Within hybrid DFT (HSE06), chalcopyrite AgGaS2 in I-42d is found to have a calculated minimum direct band gap of 2.23 eV, a mass per unit volume of 4.61 g/cm^3 and an energy above the convex hull of competing phases of -91 meV atom⁻¹. In the lab, it shows a band gap of 2.7 eV and a density of 4.72 g/cm³ (chalcopyrite, X-ray).

Within DFT (r2SCAN), orthorhombic Sc₂TeO₆ (scandium tellurate) in P2₁2₁2₁, no. 19 is found to have a calculated minimum direct band gap of 3.86 eV.

Within DFT (r2SCAN), CsSbTeO6 in Imma is found to have a lattice thermal conductivity along the a axis at room temperature from the Boltzmann transport equation with r2SCAN of 5.58 W/(m K), a b-axis lattice thermal conductivity at room temperature from the Boltzmann transport equation with r2SCAN of 6.56 W/(m K), a κ_L,c(300 K) from DFT (r2SCAN) + phonon BTE of 5.91 W/(m K), a phonon MFP at 50% of cumulative κ_L at room temperature from the Boltzmann transport equation with r2SCAN of 34.6 nm, an average LTC at room temperature excluding isotope scattering, from r2SCAN Boltzmann transport calculations of 6.04 W/(m K) and a r2SCAN BTE 4ph share of heat-carrying phonon scattering at room temperature of 15.2 %.

Within DFT (r2SCAN), HfZr4N4 in I4/m is found to have a volume of 13.3 Å^3/atom.